First-principles data

ScRh₂P₂ (I4/mmm); DFT (r2SCAN); average volume of scandium atoms by Bader partitioning 11.0 Å3; average volume of rhodium atoms by Bader partitioning 15.9 Å3; average volume of phosphorus atoms by Bader partitioning 15.1 Å3
Sc₃Ag₂Au (P4/mmm); DFT (r2SCAN); average volume of scandium atoms by Bader partitioning 11.7 Å3; average volume of silver atoms by Bader partitioning 27.3 Å3; average volume of gold atoms by Bader partitioning 28.6 Å3
CoSc₂TiO₆ (R3); r2SCAN+U; average volume of cobalt atoms by Bader partitioning 9.5 Å3; average volume of scandium atoms by Bader partitioning 8.4 Å3; average volume of titanium atoms by Bader partitioning 6.9 Å3; average volume of oxygen atoms by Bader partitioning 12.8 Å3
Ti₃Co₂Ir (P4/mmm); DFT (r2SCAN); average volume of titanium atoms by Bader partitioning 9.6 Å3; average volume of cobalt atoms by Bader partitioning 16.6 Å3; average volume of iridium atoms by Bader partitioning 21.3 Å3
Ba₂AgZn₃Bi₄ (P4̄m2); r2SCAN+rVV10; average volume of barium atoms by Bader partitioning 29.0 Å3; average volume of silver atoms by Bader partitioning 24.0 Å3; average volume of zinc atoms by Bader partitioning 19.5 Å3; average volume of bismuth atoms by Bader partitioning 35.6 Å3
LaCuS₂ (P2₁/c); DFT (r2SCAN); average volume of lanthanum atoms by Bader partitioning 20.3 Å3; average volume of copper atoms by Bader partitioning 13.2 Å3; average volume of sulfur atoms by Bader partitioning 24.7 Å3
MnRhVSe₄ (P1); DFT (r2SCAN); average volume of manganese atoms by Bader partitioning 12.1 Å3; average volume of rhodium atoms by Bader partitioning 15.5 Å3; average volume of vanadium atoms by Bader partitioning 10.5 Å3; average volume of selenium atoms by Bader partitioning 25.3 Å3
Mg₄PtZn₃ (P4/mmm); DFT (r2SCAN); average volume of magnesium atoms by Bader partitioning 6.0 Å3; average volume of platinum atoms by Bader partitioning 29.1 Å3; average volume of zinc atoms by Bader partitioning 27.2 Å3
CaFe2Ga2C (P4/mmm); DFT (r2SCAN); average volume of calcium atoms by Bader partitioning 12.9 Å3; average volume of iron atoms by Bader partitioning 11.8 Å3; average volume of gallium atoms by Bader partitioning 18.8 Å3; average volume of carbon atoms by Bader partitioning 11.8 Å3
Bi₃ScMo₂O₁₂ (C2/c); DFT (r2SCAN); average volume of bismuth atoms by Bader partitioning 17.7 Å3; average volume of scandium atoms by Bader partitioning 8.9 Å3; average volume of molybdenum atoms by Bader partitioning 10.1 Å3; average volume of oxygen atoms by Bader partitioning 14.3 Å3
C₁₀H₂₈Cl₂N₂O₂S₂ (P1̄); r2SCAN+rVV10; average volume of carbon atoms by Bader partitioning 9.1 Å3; average volume of hydrogen atoms by Bader partitioning 5.5 Å3; average volume of oxygen atoms by Bader partitioning 17.7 Å3; average volume of nitrogen atoms by Bader partitioning 12.7 Å3; average volume of sulfur atoms by Bader partitioning 17.3 Å3; average volume of chlorine atoms by Bader partitioning 33.9 Å3
Y3Co8Ni (R-3m); DFT (r2SCAN); average volume of yttrium atoms by Bader partitioning 14.6 Å3; average volume of cobalt atoms by Bader partitioning 14.6 Å3; average volume of nickel atoms by Bader partitioning 15.9 Å3
Ba7I2Br12 (P-6); r2SCAN+rVV10; average volume of barium atoms by Bader partitioning 27.5 Å3; average volume of iodine atoms by Bader partitioning 55.9 Å3; average volume of bromine atoms by Bader partitioning 36.3 Å3
KCuMoCl6 (C2/c); r2SCAN+U+rVV10; average volume of potassium atoms by Bader partitioning 21.6 Å3; average volume of copper atoms by Bader partitioning 10.6 Å3; average volume of molybdenum atoms by Bader partitioning 14.0 Å3; average volume of chlorine atoms by Bader partitioning 30.2 Å3
Zr₃RhPd₂Al₃ (P6̄2m); DFT (r2SCAN); average volume of zirconium atoms by Bader partitioning 14.5 Å3; average volume of rhodium atoms by Bader partitioning 29.9 Å3; average volume of palladium atoms by Bader partitioning 26.8 Å3; average volume of aluminum atoms by Bader partitioning 10.4 Å3
CuZn (Pnma); DFT (r2SCAN); average volume of copper atoms by Bader partitioning 12.6 Å3; average volume of zinc atoms by Bader partitioning 12.3 Å3
C14H11ClN2OS (P-1); r2SCAN+rVV10; average volume of carbon atoms by Bader partitioning 10.0 Å3; average volume of hydrogen atoms by Bader partitioning 5.7 Å3; average volume of oxygen atoms by Bader partitioning 18.7 Å3; average volume of nitrogen atoms by Bader partitioning 13.2 Å3; average volume of sulfur atoms by Bader partitioning 27.5 Å3; average volume of chlorine atoms by Bader partitioning 31.6 Å3
Sr₂Ni₁₆Al (R3m); DFT (r2SCAN); average volume of strontium atoms by Bader partitioning 15.9 Å3; average volume of nickel atoms by Bader partitioning 13.0 Å3; average volume of aluminum atoms by Bader partitioning 6.0 Å3
RbBO₂ (R3̄c); DFT (r2SCAN); average volume of rubidium atoms by Bader partitioning 25.5 Å3; average volume of boron atoms by Bader partitioning 1.8 Å3; average volume of oxygen atoms by Bader partitioning 18.6 Å3
ScTi2NbN4 (P2/m); DFT (r2SCAN); average volume of scandium atoms by Bader partitioning 8.3 Å3; average volume of titanium atoms by Bader partitioning 7.8 Å3; average volume of niobium atoms by Bader partitioning 11.1 Å3; average volume of nitrogen atoms by Bader partitioning 11.6 Å3
Nb2NiCu (P4/mmm); DFT (r2SCAN); average volume of niobium atoms by Bader partitioning 14.6 Å3; average volume of nickel atoms by Bader partitioning 14.4 Å3; average volume of copper atoms by Bader partitioning 14.0 Å3
Ti₃Te (Pm3̄m); DFT (r2SCAN); average volume of titanium atoms by Bader partitioning 14.1 Å3; average volume of tellurium atoms by Bader partitioning 28.4 Å3
KLi₂UCl₆ (C2/c); r2SCAN+U; average volume of potassium atoms by Bader partitioning 21.6 Å3; average volume of lithium atoms by Bader partitioning 3.8 Å3; average volume of uranium atoms by Bader partitioning 22.4 Å3; average volume of chlorine atoms by Bader partitioning 37.6 Å3
Nb₂Pd₉Al (P4/mmm); DFT (r2SCAN); average volume of niobium atoms by Bader partitioning 12.8 Å3; average volume of palladium atoms by Bader partitioning 16.3 Å3; average volume of aluminum atoms by Bader partitioning 8.3 Å3